Simulation summary

Calculations on an O atom (bonded to 3 Ga; 3.34 Å from the defect) at interstitial H (charge -1; as a hydroxyl; nearest metals Ga at 2.6 Å, Ga at 2.7 Å, In at 2.9 Å, Ga at 3.0 Å and Ga at 3.4 Å) in a-InGaZnO₄ with HSE06 on r2SCAN geometries (remark: such values missed their lab check; a learned potential made the glass; metals trap two of the electrons, and in HSE06 such forms are almost never as stable as charge +1; includes a lasting rearrangement of the glass) yield a NQCC C_Q for ¹⁷O of 5.70 MHz.
Calculations on an O atom (bonded to 1 In and 2 Ga; 3.15 Å from the defect) at an O vacancy (charge +2; the missing O was bonded to 2 In and 1 Ga; nearest metals Ga at 1.9 Å, In at 2.5 Å, In at 2.8 Å, In at 3.2 Å and In at 3.6 Å) in amorphous In-Ga-O with In:Ga = 2:1 with LAK on r2SCAN geometries (remark: such values missed their lab check; a learned potential made the glass; includes a lasting rearrangement of the glass) yield a NQCC C_Q for ¹⁷O of 5.40 MHz.
With LAK on r2SCAN geometries, we obtain for an O atom (bonded to 4 Ga; 2.84 Å from the defect) at an O vacancy holding one H (charge -1; as H on metal; the missing O was bonded to 1 In and 2 Ga; nearest metals Ga at 1.4 Å, Ga at 1.6 Å, In at 2.4 Å, Ga at 2.9 Å and Ga at 3.4 Å) in amorphous In-Ga-O with In:Ga = 1:5 (remark: such values missed their lab check; a learned potential made the glass; metals trap two of the electrons, and in HSE06 such forms are almost never as stable as charge +1) a NQCC C_Q for ¹⁷O of 1.92 MHz.
With HSE06 on r2SCAN geometries, we obtain for an O atom (bonded to 2 In and 2 Zn; 2.80 Å from the defect) at interstitial H (charge -1; as H on metal; nearest metals In at 1.9 Å, In at 2.0 Å, In at 3.0 Å, Zn at 3.5 Å and Zn at 3.6 Å) in amorphous In-Ga-Zn-O (In:Ga:Zn = 2:1:3) (remark: such values missed their lab check; a learned potential made the glass; usually not the lowest form at this charge; includes a lasting rearrangement of the glass) a NQCC C_Q for ¹⁷O of -2.92 MHz.
With LAK on r2SCAN geometries, we obtain for an O atom (bonded to 2 Ga and 1 Zn; 2.47 Å from the defect) at interstitial H (charge -1; as H on metal; nearest metals Ga at 1.7 Å, Ga at 1.8 Å, Ga at 2.7 Å, Ga at 2.9 Å and Zn at 3.2 Å) in amorphous In-Ga-Zn-O (In:Ga:Zn = 1:4:1) (remark: such values missed their lab check; a learned potential made the glass; usually not the lowest form at this charge) a NQCC C_Q for ¹⁷O of 5.32 MHz.
Calculations on an O atom (bonded to 2 Ga and 1 Zn at 1.84 to 1.98 Å) in amorphous Ga-Zn-O with Ga:Zn = 1:1 (no defects, quench #7) with r2SCAN with semicore states (remark: such values missed their lab check; a learned potential made the glass) yield a NQCC C_Q for ¹⁷O of 4.86 MHz.
With HSE06 on r2SCAN geometries, we obtain for an O atom (bonded to 2 Ga and 1 Zn; 2.63 Å from the defect) at an O vacancy with one H 2.5 Å away (charge -1; as H on metal; the missing O was bonded to 2 Ga and 2 Zn; the metals nearest to the vacant site are Zn at 1.6 Å, Ga at 2.1 Å, Ga at 2.2 Å, Zn at 2.4 Å and Ga at 3.6 Å) in amorphous Ga-Zn-O with Ga:Zn = 2:1 (remark: such values missed their lab check; a learned potential made the glass; metals trap two of the electrons) a NQCC C_Q for ¹⁷O of 4.67 MHz.
With r2SCAN with semicore states, we obtain for an O atom (bonded to 3 Ga at 1.83 to 1.91 Å) in amorphous Ga-Zn-O with Ga:Zn = 5:1 (no defects, quench #5) (remark: such values missed their lab check; a learned potential made the glass) a NQCC C_Q for ¹⁷O of 5.55 MHz.
With LAK on r2SCAN geometries, we obtain for an O atom (bonded to 2 In and 1 Zn; 2.63 Å from the defect) at interstitial H (charge -1; as a hydroxyl; nearest metals Zn at 2.5 Å, Zn at 2.6 Å, Ga at 2.7 Å, In at 2.7 Å and In at 2.8 Å) in amorphous In-Ga-Zn oxide (In:Ga:Zn = 5:1:6) (remark: such values missed their lab check; a learned potential made the glass; it may ionize in a larger cell; metals trap two of the electrons, and in HSE06 such forms are almost never as stable as charge +1; includes a lasting rearrangement of the glass) a NQCC C_Q for ¹⁷O of 4.37 MHz.
Calculations on an O atom (bonded to 1 In, 1 Ga and 2 Zn; 3.72 Å from the defect) at interstitial H (charge +1; as a hydroxyl; nearest metals Zn at 2.4 Å, In at 2.5 Å, Zn at 2.5 Å, In at 2.6 Å and Zn at 2.7 Å) in amorphous In-Ga-Zn-O (In:Ga:Zn = 1:1:4) with HSE06 on r2SCAN geometries (remark: such values missed their lab check; a learned potential made the glass; includes a lasting rearrangement of the glass) yield a NQCC C_Q for ¹⁷O of 3.77 MHz.
Calculations on an O atom (bonded to 1 In, 1 Ga and 1 Zn at 1.85 to 2.11 Å) in amorphous In-Ga-Zn oxide (In:Ga:Zn = 2:3:1) (defect-free, quenched sample 7) with LAK on r2SCAN geometries (remark: such values missed their lab check; a learned potential made the glass) yield a NQCC C_Q for ¹⁷O of 3.66 MHz.
With LAK on r2SCAN geometries, we obtain for an O atom (bonded to 2 In and 2 Zn at 1.97 to 2.35 Å) in amorphous In-Ga-Zn-O (In:Ga:Zn = 1:3:6) (no defects, quench #5) (remark: such values missed their lab check; a learned potential made the glass) a NQCC C_Q for ¹⁷O of 3.44 MHz.
With HSE06 on r2SCAN geometries, we obtain for an O atom (bonded to 3 In and 1 Ga; 2.69 Å from the defect) at an O vacancy holding two H (charge +2; as one H on metal and a hydroxyl; the missing O was bonded to 3 In and 1 Ga; nearest metals In at 2.1 Å, Ga at 2.2 Å, In at 2.2 Å, In at 2.5 Å and In at 3.4 Å) in amorphous In-Ga-O with In:Ga = 3:1 (remark: such values missed their lab check; a learned potential made the glass) a NQCC C_Q for ¹⁷O of 1.93 MHz.
With HSE06 on r2SCAN geometries, we obtain for an O atom (bonded to 2 In and 2 Zn; 3.15 Å from the defect) at interstitial H (charge -1; as a hydroxyl; nearest metals Zn at 2.3 Å, In at 2.4 Å, Zn at 2.5 Å, Zn at 2.6 Å and In at 3.1 Å) in amorphous In-Zn-O with In:Zn = 1:2 (remark: such values missed their lab check; a learned potential made the glass; it may ionize in a larger cell; metals trap two of the electrons, and in HSE06 such forms are almost never as stable as charge +1; includes a lasting rearrangement of the glass; the sign means little, as η is near 1) a NQCC C_Q for ¹⁷O of 2.45 MHz.
With r²SCAN, we obtain for an O atom (bonded to 4 In; 3.10 Å from the defect) at an O vacancy (charge +2; the missing O was bonded to 2 In and 2 Zn; nearest metals Zn at 2.0 Å, In at 2.2 Å, Zn at 2.3 Å, In at 2.4 Å and In at 3.6 Å) in amorphous In-Zn-O with In:Zn = 2:1 (remark: such values missed their lab check; a learned potential made the glass; includes a lasting rearrangement of the glass) a NQCC C_Q for ¹⁷O of 3.95 MHz and a quadrupolar asymmetry parameter ηQ of 0.56.
With LAK on r2SCAN geometries, we obtain for an O atom (bonded to 4 In; 2.82 Å from the defect) at an O vacancy holding one H (charge -1; as H on metal; the missing O was bonded to 4 In; nearest metals In at 2.0 Å, In at 2.5 Å, In at 2.5 Å, Ga at 2.7 Å and In at 3.2 Å) in amorphous In-Ga-Zn-O (In:Ga:Zn = 10:1:1) (remark: such values missed their lab check; a learned potential made the glass; it may ionize in a larger cell; metals trap two of the electrons, and in HSE06 such forms are almost never as stable as charge +1; includes a lasting rearrangement of the glass; the sign means little, as η is near 1) a NQCC C_Q for ¹⁷O of 2.67 MHz.
Calculations on an O atom (bonded to 3 In and 1 Zn; 2.82 Å from the defect) at an O vacancy holding two H (charge 0; as two H on metals; the missing O was bonded to 3 In; nearest metals In at 1.9 Å, In at 2.3 Å, In at 2.4 Å, Zn at 3.2 Å and Zn at 3.3 Å) in amorphous In-Zn-O with In:Zn = 1:1 with HSE06 on r2SCAN geometries (remark: such values missed their lab check; a learned potential made the glass; includes a lasting rearrangement of the glass) yield a NQCC C_Q for ¹⁷O of 3.08 MHz.
With r²SCAN, we obtain for an O atom (of a hydroxyl; neighbours Zn at 2.01 Å (which has 4 O), Zn at 2.06 Å (4 O), Zn at 2.10 Å (4 O); H at 0.968 Å; 0.97 Å from the defect) at interstitial H (charge +1; as a hydroxyl; nearest metals Zn at 2.6 Å, Zn at 2.6 Å, Zn at 2.7 Å, Zn at 3.1 Å and Ga at 3.4 Å) in amorphous Ga-Zn oxide (Ga:Zn = 1:5) (remark: such values missed their lab check; a learned potential made the glass; includes a lasting rearrangement of the glass) a NQCC C_Q for ¹⁷O of -6.38 MHz and a quadrupolar asymmetry parameter ηQ of 0.24.
With r²SCAN, we obtain for an O atom (bonded to 1 Ga and 2 Zn; 3.22 Å from the defect) at an O vacancy holding one H (charge -1; as H on metal; the missing O was bonded to 1 Ga and 3 Zn; nearest metals Zn at 1.8 Å, Zn at 1.9 Å, Ga at 2.3 Å, Zn at 2.4 Å and Zn at 3.3 Å) in amorphous Ga-Zn-O with Ga:Zn = 1:2 (remark: such values missed their lab check; a learned potential made the glass; metals trap two of the electrons, and in HSE06 such forms are almost never as stable as charge +1; includes a lasting rearrangement of the glass) a NQCC C_Q for ¹⁷O of 4.42 MHz and a quadrupolar asymmetry parameter ηQ of 0.71.
With LAK on r2SCAN geometries, we obtain for an O atom (bonded to 3 Ga; 2.68 Å from the defect) at interstitial H (charge -1; as H on metal; nearest metals Ga at 1.6 Å, Ga at 2.0 Å, Ga at 2.7 Å, Ga at 2.9 Å and Ga at 2.9 Å) in a-Ga₂O₃ (remark: such values missed their lab check; a learned potential made the glass; usually not the lowest form at this charge) a NQCC C_Q for ¹⁷O of 5.14 MHz.
Calculations on an O atom (bonded to 2 In and 2 Zn; 2.57 Å from the defect) at an O vacancy with one H 2.1 Å away (charge -1; as H on metal; the missing O was bonded to 1 In and 3 Zn; the metals nearest to the vacant site are Zn at 1.6 Å, Zn at 1.9 Å, In at 2.0 Å, Zn at 2.7 Å and Zn at 3.3 Å) in amorphous In-Ga-Zn-O (In:Ga:Zn = 3:1:1) with r²SCAN (remark: such values missed their lab check; a learned potential made the glass; it may ionize in a larger cell; metals trap two of the electrons, and in HSE06 such forms are almost never as stable as charge +1) yield a NQCC C_Q for ¹⁷O of 4.98 MHz and a quadrupolar asymmetry parameter ηQ of 0.65.
With HSE06 on r2SCAN geometries, we obtain for an O atom (bonded to 1 In, 1 Ga and 1 Zn; 3.19 Å from the defect) at an O vacancy holding one H (charge +1; as H on metal; the missing O was bonded to 2 In and 1 Ga; nearest metals In at 2.0 Å, Ga at 2.0 Å, In at 2.1 Å, Ga at 3.2 Å and Zn at 3.6 Å) in amorphous In-Ga-Zn-O (In:Ga:Zn = 2:1:2) (remark: such values missed their lab check; a learned potential made the glass; includes a lasting rearrangement of the glass; the sign means little, as η is near 1) a NQCC C_Q for ¹⁷O of 4.78 MHz.
With HSE06 on r2SCAN geometries, we obtain for an O atom (bonded to 2 In and 1 Ga; 3.82 Å from the defect) at an O vacancy holding two H (charge 0; as two H on metals; the missing O was bonded to 2 Ga; nearest metals Ga at 1.7 Å, Ga at 1.9 Å, Ga at 2.6 Å, In at 3.4 Å and In at 3.5 Å) in amorphous In-Ga-O with In:Ga = 1:2 (remark: such values missed their lab check; a learned potential made the glass; includes a lasting rearrangement of the glass) a NQCC C_Q for ¹⁷O of 5.48 MHz.
Calculations on an O atom (bonded to 3 In and 1 Ga; 3.47 Å from the defect) at an O vacancy with one H 2.6 Å away (charge -1; as H on metal; the missing O was bonded to 3 In; the metals nearest to the vacant site are In at 1.7 Å, In at 1.8 Å, In at 2.3 Å, In at 3.1 Å and Ga at 3.4 Å) in amorphous In-Ga-Zn oxide (In:Ga:Zn = 2:1:1) with r²SCAN (remark: such values missed their lab check; a learned potential made the glass; it may ionize in a larger cell; metals trap two of the electrons, and in HSE06 such forms are almost never as stable as charge +1) yield a NQCC C_Q for ¹⁷O of -1.33 MHz and a quadrupolar asymmetry parameter ηQ of 0.15.
Calculations on an O atom (bonded to 4 In; 3.56 Å from the defect) at an O vacancy holding one H (charge +1; as H on metal; the missing O was bonded to 3 In and 1 Zn; nearest metals In at 1.8 Å, In at 2.0 Å, Zn at 2.2 Å, In at 2.4 Å and In at 3.4 Å) in amorphous In-Zn-O with In:Zn = 5:1 with HSE06 on r2SCAN geometries (remark: such values missed their lab check; a learned potential made the glass; includes a lasting rearrangement of the glass) yield a NQCC C_Q for ¹⁷O of -1.27 MHz.
Calculations on an O atom (bonded to 4 Zn; 3.39 Å from the defect) at an O vacancy (charge 0; the missing O was bonded to 4 Zn; nearest metals Zn at 1.6 Å, Zn at 1.8 Å, Zn at 1.9 Å, Zn at 2.1 Å and Zn at 3.5 Å) in amorphous In-Zn-O with In:Zn = 1:3 with HSE06 on r2SCAN geometries (remark: such values missed their lab check; a learned potential made the glass) yield a NQCC C_Q for ¹⁷O of -1.21 MHz.
With r²SCAN, we obtain for an O atom (bonded to 4 Zn; 3.13 Å from the defect) at an O vacancy (charge 0; the missing O was bonded to 2 In and 2 Zn; nearest metals In at 1.2 Å, Zn at 2.0 Å, In at 2.5 Å, Zn at 2.7 Å and Zn at 3.6 Å) in amorphous In-Zn-O with In:Zn = 1:5 (remark: such values missed their lab check; a learned potential made the glass) a NQCC C_Q for ¹⁷O of -1.97 MHz and a quadrupolar asymmetry parameter ηQ of 0.25.
With LAK on r2SCAN geometries, we obtain for an O atom (bonded to 2 In and 1 Ga; 2.88 Å from the defect) at interstitial H (charge -1; as H on metal; nearest metals Zn at 1.8 Å, In at 1.9 Å, Ga at 2.6 Å, Ga at 3.0 Å and In at 3.0 Å) in amorphous In-Ga-Zn-O (In:Ga:Zn = 3:2:1) (remark: such values missed their lab check; a learned potential made the glass; usually not the lowest form at this charge) a NQCC C_Q for ¹⁷O of 4.52 MHz.
With LAK on r2SCAN geometries, we obtain for an O atom (bonded to 2 In and 1 Ga at 1.89 to 2.19 Å) in amorphous In-Ga-O with In:Ga = 1:1 (no defects, quench #7) (remark: such values missed their lab check; a learned potential made the glass) a NQCC C_Q for ¹⁷O of 4.04 MHz.
Calculations on an O atom (bonded to 1 In, 1 Ga and 2 Zn at 1.94 to 2.11 Å) in amorphous In-Ga-Zn-O (In:Ga:Zn = 4:1:1) (no defects, quench #6) with LAK on r2SCAN geometries (remark: such values missed their lab check; a learned potential made the glass; the sign means little, as η is near 1) yield a NQCC C_Q for ¹⁷O of 1.49 MHz.